Within PBE, lithium hexafluorosilicate [P312, trigonal] is found to have a magnetic moment of 0.00 μ_B/atom.
Within r2SCAN+rVV10, Sn2PtS6 [P-31m, trigonal] is found to have a magnetic moment of 0.00 μ_B/atom.
AuLu2S2F3 [R-3m, rhombohedral] was studied in HSE06, where its magnetic moment equals 0.00 μ_B/atom.
Pb2CdCa3 [P4/nmm, tetragonal] was studied in r2SCAN, where its magnetic moment equals 0.00 μ_B/atom.
IrCoTi2P2 [Pmc2_1, orthorhombic] was studied in r2SCAN, where its magnetic moment equals 0.00 μ_B/atom.
Ag3K2RbAs2 [R-3m, rhombohedral] was studied in r2SCAN+rVV10, where its magnetic moment equals 0.00 μ_B/atom.
MnKCs2F6 [I4/mmm, tetragonal] was studied in r2SCAN+rVV10 (remark: the magnetic order is undecided), where its magnetic moment equals 0.40 μ_B/atom.
As measured, NiMnSb (F-43m) has a saturation moment per atom of 1.33 μB (C1_b half-Heusler). Within PBE, C1b NiMnSb is found to have a magnetic moment of 1.33 μ_B/atom.
Within r2SCAN+U+rVV10, TiAgCl6 [P-1, triclinic] is found to have a magnetic moment of 0.00 μ_B/atom.
PbSbO2Br [Cmcm, orthorhombic] was studied in r2SCAN+rVV10, where its magnetic moment equals 0.00 μ_B/atom.
tungsten tetrachloride [P2_1/c, monoclinic] was studied in r2SCAN+rVV10, where its magnetic moment equals 0.00 μ_B/atom.
Within r2SCAN, Ca3SrN6 [Cm, monoclinic] is found to have a magnetic moment of 0.00 μ_B/atom.
Within r2SCAN, Mn2HfB4 [Immm, orthorhombic] is found to have a magnetic moment of 0.69 μ_B/atom.
Within r2SCAN+rVV10, AlCuCs2Cl6 [I-42m, tetragonal] is found to have a magnetic moment of 0.00 μ_B/atom.
LaTiB2O6 [P-1, triclinic] was studied in r2SCAN, where its magnetic moment equals 0.10 μ_B/atom.
CuGaF6 [R32] was studied in PBE, where its magnetic moment equals 0.00 μ_B/atom.